{"compound": "cubic Mo", "space_group": "Im-3m", "system": "W_Mo + O_i defect complex, 108-site supercell, 1.94 Å apart, sharing no host neighbours, O beside 4 Mo", "method": "r²SCAN", "d_min(O-Mo) [angstrom]": 1.94}